Computed values

- monoclinic hafnium(IV) oxide, barium incorporated on the hafnium sublattice neighboring strontium incorporated on the hafnium sublattice, charge -2, on the O site with 3 Hf at 2.04 to 2.14 Å, atom: O with 1 O at 1.48 Å, 1 Hf at 2.09 Å, 1 Ba at 2.62 Å and 1 Sr at 2.88 Å, part of the defect: PBEsol ΔSCF on r2SCAN geometries (remark: such values missed their lab check; less sure, as charge may have moved towards the hole) O 1s binding energy minus its site-averaged value in the defect-free lattice 1.72 eV
- amorphous InZnO_x (In/Zn = 2/1), O atom (neighbours Zn at 1.88 Å (which has 4 O), In at 2.09 Å (5 O), In at 2.13 Å (6 O); 3.49 Å from the defect) at an O vacancy (charge +2; the missing O was bonded to 3 In; nearest metals In at 2.1 Å, In at 2.5 Å, In at 2.8 Å, Zn at 3.0 Å and Zn at 3.3 Å): HSE06 ΔSCF on r2SCAN geometries (remark: not checked against measurements; a learned potential made the glass; includes a lasting rearrangement of the glass; without the cell's charged background, about 0.2 eV higher per unit of positive charge) O 1s core-level shift (CLS) from the mean O binding energy in the pristine film -0.24 eV
- α-cristobalite SiO2(101) with 4.9 single silanols per nm², O atom (in a molecule with no bond to the surface; bonded to C; one of 6 alike) of intact adsorbed dicobalt hexacarbonyl tert-butylacetylene, coverage 0.61 per nm²: PBEsol ΔSCF on r2SCAN+rVV10 geometries (remark: not checked against measurements) core-level O 1s binding-energy shift (relative to O bonded to C in gaseous CCTBA) -0.42 eV
- interface model of orthorhombic Hf$_{0.5}$Zr$_{0.5}$O$_2$(100) on a-SiO$_2$, O atom (bonded to 1 Si at 1.62 Å, 1 Hf at 2.14 Å and 1 Zr at 2.22 Å; 2.6 Å from the defect's centre; at the interface) at an O vacancy with added N (charge -1; 0.3 Å into the orthorhombic Hf0.5Zr0.5O2 from the interface) in a stack: PBEsol ΔSCF on HSE06 geometries (remark: atoms' shifts narrowly missed their lab check; one small model of the interface; the alloy is an ordered stand-in) O 1s CLS vs. the same atom with the defect absent -0.29 eV, initial-state contribution to the O 1s core-level shift relative to the same atom without the defect -0.31 eV, final-state contribution to the O 1s core-level shift relative to the same atom without the defect 0.02 eV
- hydroxylated alpha-phase Al$_2$O$_3$ (0001) with 15.3 × 10¹⁴ bridging OH groups per cm², O atom (in CH3AlClO3; bonded to C and O; accepting an H bond from O) of the adsorbed product of the step O-AlMeCl* + O3 → O-AlCl(OOOMe)* (earlier: AlMe2Cl monomer binds at O-H and loses Me as CH4), surface coverage 0.73 nm⁻²: r2SCAN ΔSCF on r2SCAN+rVV10 geometries (remark: not checked against measurements; the product may have lower forms; less sure, as electrons probably drifted into a level that the hole pulls down) BE(O 1s) − BE(O 1s, O bonded to O in O$_3$ gas) -4.32 eV, final-state effect on the oxygen 1s core-level shift from oxygen bonded to another O atom in an isolated O$_3$ molecule -2.01 eV
- a-HfO$_2$ on a-Al$_2$O$_3$, O atom (bonded to 3 Al at 1.79 to 1.89 Å; 7.6 Å from the defect's centre; 2.8 Å into the amorphous Al2O3 from the interface) at interstitial H (charge -1; 2.3 Å into the amorphous HfO2 from the interface) in a stack: PBEsol ΔSCF on HSE06 geometries (remark: atoms' shifts narrowly missed their lab check; one small model of the interface) O 1s CLS vs. the same atom with the defect absent -0.12 eV, initial-state contribution to the O 1s core-level shift relative to the same atom without the defect -0.11 eV, final-state contribution to the O 1s core-level shift relative to the same atom without the defect -0.01 eV
- O-enriched TiN(001)/monoclinic ZrO$_2$(010)/TiN(001) heterostructure (O excess of 5.5 nm⁻²), O atom (bonded to 1 Ti at 1.92 Å and 2 Zr at 2.02 to 2.27 Å; 2.8 Å from the defect's centre; 2.1 Å into the monoclinic ZrO2(010) from the electrode's outer plane) at C on N's site (in the electrode's outer plane) in a stack: r2SCAN ΔSCF (remark: atoms' shifts narrowly missed their lab check; one small model of the interface) O 1s CLS vs. the same atom with the defect absent -0.06 eV
- amorphous phase of In-Ga-Zn-O with 1:3:2 cation stoichiometry, hydroxyl's O at interstitial H (charge -1; with two electrons trapped on metals): r2SCAN ΔSCF (remark: a learned potential made the glass; without the cell's charged background, about 0.2 eV higher per unit of positive charge; some sites may ionize in a larger cell; some sites include a lasting rearrangement of the glass; most sites are probably less stable than at charge +1) O 1s BE shift vs. the defect-free film's O mean (average of 33 sites) 0.87 eV, XPS binding-energy shift of O 1s from the oxygen average in the defect-free film (lowest value among 33 sites) -0.20 eV, shift in O 1s core-electron binding energy (ΔCEBE) from the O average of the film without defects, maximum of 33 sites 1.88 eV, relative O 1s binding energy (O mean in the defect-free film set to zero), mean across the 8 sites with 1 Ga + 1 Zn coordination 1.02 eV, O 1s core-level shift (CLS) averaged over the 7 sites with 1 In, 1 Ga and 1 Zn as bonded neighbours, referenced to the mean O binding energy in the defect-free film 0.78 eV, relative O 1s binding energy (O mean in the defect-free film set to zero), mean across the 4 sites with 1 In + 1 Zn coordination 0.40 eV
- amorphous In-Zn oxide (In:Zn = 1:3), random atom, defect-free: r2SCAN ΔSCF (remark: not checked against measurements; a learned potential made the glass) relative O 1s binding energy (O mean in the defect-free film set to zero), mean across the 22 sites with 1 In + 3 Zn coordination 0.11 eV, average O 1s binding energy shift of the 9 O atoms coordinated by 4 Zn, with respect to the O average in the defect-free film 0.17 eV, Zn 2p BE shift vs. the defect-free film's Zn mean (average of 14 sites) -0.02 eV, XPS binding-energy shift of Zn 2p from the zinc average in the defect-free film (lowest value among 14 sites) -0.40 eV, shift in Zn 2p core-electron binding energy (ΔCEBE) from the Zn average of the film without defects, maximum of 14 sites 0.62 eV, 1σ of the Zn 2p CLS (N = 14 sites) 0.26 eV
- amorphous phase of In-Ga-Zn-O with 10:1:1 cation stoichiometry, O atom (neighbours In at 2.11 Å (which has 5 O), In at 2.18 Å (5 O), In at 2.19 Å (5 O), In at 2.25 Å (6 O)), quenched sample no. 7, free of defects: HSE06 ΔSCF on r2SCAN geometries (remark: not checked against measurements; a learned potential made the glass) O 1s core-level shift (CLS) from the mean O binding energy in the pristine film -0.09 eV
- amorphous GaZnO_x (Ga/Zn = 1/2), O atom (neighbours Ga at 1.86 Å (which has 5 O), Zn at 1.97 Å (4 O), Zn at 1.99 Å (4 O), Zn at 2.28 Å (3 O); 2.77 Å from the defect) at interstitial H (charge -1; as H on metal; nearest metals Zn at 1.6 Å, Ga at 2.9 Å, Zn at 3.0 Å, Zn at 3.2 Å and Ga at 3.4 Å): HSE06 ΔSCF on r2SCAN geometries (remark: not checked against measurements; a learned potential made the glass; usually not the lowest form at this charge; without the cell's charged background, about 0.2 eV higher per unit of positive charge) O 1s core-level shift (CLS) from the mean O binding energy in the pristine film -0.23 eV
- a-SiO$_2$ on a-InGaZnO$_4$, O atom (bonded to 1 Si at 1.59 Å and 1 Zn at 1.88 Å with an angle of 134°; 1.7 Å from the defect's centre; 0.7 Å into the amorphous InGaZnO4 from the interface) at interstitial H (charge +1; 2.5 Å into the amorphous InGaZnO4 from the interface) in a stack: HSE06 ΔSCF (remark: atoms' shifts narrowly missed their lab check; one small model of the interface) O 1s CLS vs. the same atom with the defect absent 0.53 eV
- amorphous Ga-Zn oxide (Ga:Zn = 2:1), O atom (neighbours Ga at 1.85 Å (which has 4 O), Ga at 1.87 Å (4 O), Ga at 1.92 Å (4 O); 3.99 Å from the defect) at an O vacancy (charge +2; the missing O was bonded to 2 Ga and 1 Zn; nearest metals Ga at 2.1 Å, Zn at 2.1 Å, Ga at 2.5 Å, Zn at 2.8 Å and Ga at 3.1 Å): r2SCAN ΔSCF (remark: not checked against measurements; a learned potential made the glass; includes a lasting rearrangement of the glass; without the cell's charged background, about 0.2 eV higher per unit of positive charge) O 1s core-level shift (CLS) from the mean O binding energy in the pristine film 0.48 eV
- zirconium(IV) silicate in I4$_1$/amd, tetragonal, lanthanum incorporated on the zirconium sublattice neighboring the oxygen vacancy, charge -1, atom: O with 1 Si at 1.61 Å, 1 Zr at 2.17 Å and 1 La at 2.36 Å, 2.4 Å from the defect: PBEsol ΔSCF on r2SCAN geometries (remark: such values missed their lab check) O 1s binding energy shift with respect to the pristine bulk -0.63 eV
- In$_2$O$_3$ in the amorphous phase, O atom (neighbours In at 2.13 Å (which has 5 O), In at 2.13 Å (5 O), In at 2.26 Å (6 O), In at 2.27 Å (6 O)), quenched sample no. 5, free of defects: LAK ΔSCF on r2SCAN geometries (remark: not checked against measurements; a learned potential made the glass) O 1s core-level shift (CLS) from the mean O binding energy in the pristine film 0.56 eV
- amorphous In-Zn oxide (In:Zn = 1:2), O atom (neighbours Zn at 1.96 Å (which has 4 O), Zn at 1.98 Å (4 O), In at 2.14 Å (5 O), In at 2.46 Å (5 O); 3.73 Å from the defect) at an O vacancy (charge +2; the missing O was bonded to 5 Zn; nearest metals Zn at 2.0 Å, Zn at 2.1 Å, Zn at 2.1 Å, Zn at 2.5 Å and Zn at 2.5 Å): HSE06 ΔSCF on r2SCAN geometries (remark: not checked against measurements; a learned potential made the glass; includes a lasting rearrangement of the glass; without the cell's charged background, about 0.2 eV higher per unit of positive charge) O 1s core-level shift (CLS) from the mean O binding energy in the pristine film -0.04 eV
- amorphous GaZnO_x (Ga/Zn = 1/1), O atom (of a hydroxyl; neighbours Zn at 1.94 Å (which has 4 O), Zn at 2.05 Å (6 O); H at 0.975 Å; 0.97 Å from the defect) at interstitial H (charge -1; as a hydroxyl; nearest metals Zn at 2.2 Å, Zn at 2.5 Å, Ga at 2.7 Å, Ga at 2.8 Å and Ga at 3.0 Å): HSE06 ΔSCF on r2SCAN geometries (remark: a learned potential made the glass; metals trap two of the electrons; without the cell's charged background, about 0.2 eV higher per unit of positive charge) O 1s core-level shift (CLS) from the mean O binding energy in the pristine film 0.47 eV
- HfO2/SiO2 on Si(001), added O atom (bonded to 2 Si at 1.61 to 1.62 Å with an angle of 152°; 1.4 Å into the amorphous SiO2 from the Si/SiO2 interface at the channel's upper face) at interstitial O (charge 0; 1.4 Å into the amorphous SiO2 from the Si/SiO2 interface at the channel's upper face) in a stack: r2SCAN ΔSCF on HSE06 geometries (remark: atoms' shifts narrowly missed their lab check; one small model of the interface; atoms move off their sites) ΔBE of O 1s (reference: mean line inside the a-SiO$_2$ on top of the channel, defect absent) -0.26 eV
- N-incorporated SiO$_2$ on the polar surfaces of 4H-SiC, O atom (bonded to 1 C at 1.43 Å and 1 Si at 1.62 Å with an angle of 135°; 2.6 Å from the defect's centre; 0.6 Å into the amorphous SiO2 from the interface at the C face (000-1) of 4H-SiC) at interstitial H (charge +1; at the interface at the C face (000-1) of 4H-SiC) in a stack: PBEsol ΔSCF on HSE06 geometries (remark: atoms' shifts narrowly missed their lab check; one small model of the interface) O 1s XPS peak shift toward higher binding energy from the average position inside the amorphous SiO$_2$ before the defect is introduced 0.25 eV, O 1s binding energy shift due to initial-state effects, relative to the line averaged over the interior of the amorphous SiO$_2$ before the defect is introduced 1.08 eV, final-state contribution to the O 1s core-level shift relative to the mean line inside defect-free amorphous SiO$_2$ -0.83 eV
- amorphous Ga-Zn oxide (Ga:Zn = 5:1), O atom (neighbours Ga at 1.86 Å (which has 4 O), Ga at 1.89 Å (4 O), Zn at 1.99 Å (4 O); 2.47 Å from the defect) at an O vacancy (charge +2; the missing O was bonded to 2 Ga and 1 Zn; nearest metals Zn at 2.1 Å, Ga at 2.4 Å, Ga at 2.6 Å, Ga at 2.9 Å and Ga at 3.2 Å): r2SCAN ΔSCF (remark: not checked against measurements; a learned potential made the glass; without the cell's charged background, about 0.2 eV higher per unit of positive charge) O 1s core-level shift (CLS) from the mean O binding energy in the pristine film 0.45 eV
- amorphous Al2O3 on amorphous In3GaZn2O8, O atom (bonded to 3 Al at 1.77 to 1.81 Å; 2.7 Å from the defect's centre; 1.1 Å into the amorphous Al2O3 from the interface) at an O vacancy (charge +2; 1.1 Å into the amorphous In3GaZn2O8 from the interface) in a stack: PBEsol ΔSCF on HSE06 geometries (remark: atoms' shifts narrowly missed their lab check; one small model of the interface; includes a wider rearrangement of the stack) O 1s CLS vs. the same atom with the defect absent 0.77 eV, initial-state contribution to the O 1s core-level shift relative to the same atom without the defect 0.75 eV, final-state contribution to the O 1s core-level shift relative to the same atom without the defect 0.02 eV
- a-HfO$_2$ on a-In$_3$GaZn$_2$O$_8$, O atom (bonded to 1 H at 0.97 Å and 2 Hf at 2.18 to 2.25 Å; bonded to the added H; 1.1 Å into the amorphous HfO2 from the interface) at an O vacancy with added 2 H (charge +4; 0.3 Å into the amorphous In3GaZn2O8 from the interface) in a stack: HSE06 ΔSCF (remark: atoms' shifts narrowly missed their lab check; one small model of the interface; includes a wider rearrangement of the stack; the passivant doesn't stay bonded at the defect) O 1s XPS peak shift toward higher binding energy from the average position inside the amorphous HfO$_2$ before the defect is introduced 1.99 eV
- TiN(111) with a complete NH monolayer at the would-be N positions, O atom (bonded to C and Hf; accepting an H bond from N; one of 4 alike) of intact adsorbed Hf(OMe)4, surface coverage 1.08 nm⁻²: r2SCAN ΔSCF on r2SCAN+rVV10 geometries (remark: not checked against measurements; an idealized termination; the hole is probably overscreened in this small cell) core-level O 1s binding-energy shift (relative to O bonded to C and Hf in gaseous Hf(OMe)4, after adding the adsorbate-free surface's work function) -3.78 eV, final-state (screening) part of the O 1s shift (relative to O bonded to C and Hf in gaseous Hf(OMe)4, after adding the adsorbate-free surface's work function) -1.67 eV
- Hf0.5Zr0.5O2/SiO2 on Si(001), O atom (bonded to 2 Hf at 1.97 to 2.31 Å and 1 Zr at 2.16 Å; 3.5 Å from the defect's centre; 2.3 Å into the amorphous Hf0.5Zr0.5O2 from the SiO2/Hf0.5Zr0.5O2 interface nearest the channel's lower face) at interstitial H (charge -1; 4.4 Å into the amorphous Hf0.5Zr0.5O2 from the SiO2/Hf0.5Zr0.5O2 interface nearest the channel's lower face) in a stack: PBEsol ΔSCF on HSE06 geometries (remark: atoms' shifts narrowly missed their lab check; one small model of the interface; includes a wider rearrangement of the stack; includes this model's interface dipole; not converged with the cell's size) ΔBE of O 1s (reference: mean line inside the a-SiO$_2$ on top of the channel, defect absent) -1.91 eV, initial-state part of the O 1s shift relative to the mean line inside the amorphous SiO$_2$ on the channel's upper face without the defect -0.48 eV
- amorphous In-Ga-Zn oxide (In:Ga:Zn = 5:1:6), hydroxyl's O at an O vacancy holding two H (charge +2): LAK ΔSCF on r2SCAN geometries (remark: a learned potential made the glass; without the cell's charged background, about 0.2 eV higher per unit of positive charge; some sites include a lasting rearrangement of the glass) O 1s BE shift vs. the defect-free film's O mean (average of 7 sites) 1.46 eV, XPS binding-energy shift of O 1s from the oxygen average in the defect-free film (lowest value among 7 sites) 1.00 eV, shift in O 1s core-electron binding energy (ΔCEBE) from the O average of the film without defects, maximum of 7 sites 1.86 eV
- β-gallium sesquioxide in C2/m, monoclinic, lead incorporated on the gallium sublattice, charge -1, on the Ga site with 6 O at 1.94 to 2.07 Å, atom: O with 2 Ga at 1.79 Å and 1 Pb at 2.28 Å, 2.3 Å from the defect: r2SCAN ΔSCF (remark: such values missed their lab check) ΔE$_B$(O 1s) relative to the same site in the perfect lattice -1.28 eV, O 1s binding energy minus its site-averaged value in the defect-free lattice -1.15 eV, initial-state contribution to the O 1s core-level shift relative to the same site in the perfect crystal -1.13 eV, final-state term of the O 1s CLS (referenced to the equivalent site in the defect-free bulk) -0.15 eV
- SiO$_2$/Si(001), O atom (bonded to 2 Si at 1.61 to 1.62 Å with an angle of 132°; 4.5 Å from the defect's centre; 0.5 Å into the amorphous SiO2 from the interface) at In on Si's site with added H (charge 0; 3.2 Å into the Si from the interface) in a stack: HSE06 ΔSCF (remark: atoms' shifts narrowly missed their lab check; one small model of the interface) O 1s CLS vs. the same atom with the defect absent 0.16 eV
- amorphous phase of In-Ga-Zn-O with 3:2:1 cation stoichiometry, O atom (neighbours Ga at 1.84 Å (which has 4 O), Ga at 2.08 Å (6 O), In at 2.13 Å (4 O), In at 2.39 Å (6 O)), quenched sample no. 5, free of defects: LAK ΔSCF on r2SCAN geometries (remark: not checked against measurements; a learned potential made the glass) O 1s core-level shift (CLS) from the mean O binding energy in the pristine film 0.58 eV
- MgO in Fm-3m, Sc on Mg's site next to a vacancy of Mg, charge -1, atom: O with 4 Mg at 2.00 to 2.11 Å and 1 Sc at 2.03 Å, 2.0 Å from the defect: r2SCAN ΔSCF (remark: such values missed their lab check) O 1s binding energy shift with respect to the pristine bulk -0.67 eV, O 1s BE shift due to initial-state effects, relative to the perfect lattice -0.46 eV, final-state relaxation contribution to the O 1s BE shift from the perfect-lattice value -0.21 eV
- 0.25 ML O(fcc)/Pt(111)-(2×2), O atom (in C9H9O3Ru; bonded to C; O-C 1.14 Å) of the adsorbed product of the step Ru(dmbd)(CO)3 → C9H9O3Ru* + H* (Ru(dmbd)(CO)3 dissociates at a C-H bond of one of the diene's methyls; dmbd = 2,3-dimethylbutadiene), surface coverage 0.94 nm⁻²: PBEsol ΔSCF on r2SCAN+rVV10 geometries (remark: not checked against measurements; the program warned about the relaxation's electronic state; the product may have lower forms) ΔE$_B$(O 1s) with Φ of the adsorbate-free surface added, referenced to the O site bonded to C in gaseous Ru(2,3-dimethylbutadiene)(CO)$_3$ -0.68 eV
- amorphous In-Ga-Zn oxide (In:Ga:Zn = 1:2:1), O atom (of a hydroxyl; neighbours Zn at 2.06 Å (which has 4 O), In at 2.20 Å (6 O), In at 2.32 Å (6 O); H at 0.983 Å; 0.98 Å from the defect) at interstitial H (charge +1; as a hydroxyl; nearest metals Zn at 2.4 Å, Ga at 2.4 Å, In at 2.6 Å, In at 2.6 Å and In at 2.7 Å): HSE06 ΔSCF on r2SCAN geometries (remark: a learned potential made the glass; without the cell's charged background, about 0.2 eV higher per unit of positive charge) O 1s core-level shift (CLS) from the mean O binding energy in the pristine film 1.46 eV
- amorphous In-Ga oxide (In:Ga = 3:1), O atom (of a hydroxyl; neighbours Ga at 1.85 Å (which has 4 O), In at 2.27 Å (6 O), In at 2.40 Å (6 O); H at 0.977 Å; 0.98 Å from the defect) at interstitial H (charge -1; as a hydroxyl; nearest metals Ga at 2.3 Å, In at 2.6 Å, In at 2.8 Å, Ga at 3.0 Å and In at 3.3 Å): r2SCAN ΔSCF (remark: a learned potential made the glass; the structure isn't a minimum in HSE06; it may ionize in a larger cell; metals trap two of the electrons, and in HSE06 such forms are almost never as stable as charge +1; includes a lasting rearrangement of the glass; without the cell's charged background, about 0.2 eV higher per unit of positive charge) O 1s core-level shift (CLS) from the mean O binding energy in the pristine film 1.91 eV